Calculated properties

A sulfur substitutional on oxygen in β-gallium(III) oxide (q = 0, 3-coordinate O site, point group Cs) was studied in RPBE at r²SCAN's lattice, where its defect bond length d_S-Ga (shortest) equals 2.185 Å.